H substituting for one Ir atom at a depth of 0.8 Å in Si-terminated IrSi(011), b shortest, a intermediate, c longest axis, H at the side of the vacancy, vacancy formation counted | rev-vdW-DF2 (remark: metastable, as the impurity lies lower away from the site) | height h of H above the top atoms of the bare surface 0.39 Å | H displacement from the ideal lattice site 1.91 Å | H–Ir nearest-neighbour distance 1.63 Å | H Bader charge -0.09 e | greatest distance moved by a host atom 0.26 Å